Compound & Case & Theory & Remark & Binding energy (positive if bound) relative to interstitial H 4.7 Å into the amorphous InGaZnO$_4$, Fermi level at the VBM of amorphous InGaZnO$_4$ [eV] & E$_{bind}$ (> 0 if bound) relative to interstitial H 4.7 Å into amorphous InGaZnO$_4$, E$_F$ at mid-gap (a-InGaZnO$_4$) [eV] \\
\hline
defect complex of an oxygen vacancy and an added hydrogen atom near the a-Al$_2$O$_3$/a-InGaZnO$_4$ heterointerface & 0.2 Å into the amorphous InGaZnO4 from interface 1 & DFT-HSE06 & one site in one model; a lower structure may be missing; the passivant doesn't stay bonded at the defect; its depth differs with its charge; includes a wider rearrangement of the stack; not checked against measurements & -0.39 & -0.39 \\